Simulation summary

formula	case	functional	remark	In 1s XPS binding energy shift (initial-state approximation) referenced to the mean of all In sites in the defect-free film [eV]	initial-state contribution to the In 1s binding energy shift, referenced to the same atom with no defect present [eV]
InGaZnO4 in the amorphous state	In atom (bonded to 5 O; 3.03 Å from the defect) at interstitial H (charge -1; as H on metal; nearest metals Zn at 1.7 Å, Ga at 1.9 Å, In at 3.0 Å, In at 3.3 Å and Zn at 3.4 Å)	r2SCAN	not checked against measurements; a learned potential made the glass; usually not the lowest form at this charge; without the cell's charged background, about 0.2 eV higher per unit of positive charge; with the core hole its sign may differ	0.24	-0.07